* Ca4Sc2Ga4O13 (I-42m): SevenNet-l3i5 (machine-learned potential) transverse speed of sound in a polycrystal 2.714 km/s, elastic Debye temperature 354.1 K